- body-centered cubic K, at 1 GPa: PBEsol electron-phonon coupling strength λ 0.060, electron mean free path (EMFP) at 300 K 96.02 nm; vs measured: K (Im-3m) at ambient pressure: electron–phonon coupling constant 0.11 (point-contact (transport-like) lambda, free-electron model, point-contact spectroscopy)
- CuAl3 in I4/mmm: LDA V/N 14.4 A^3/atom
- CdTi3C in Pm-3m: PBEsol bulk modulus B 158 GPa
- AlBAs2 in P-4m2: PBE V/N 18.5 A^3/atom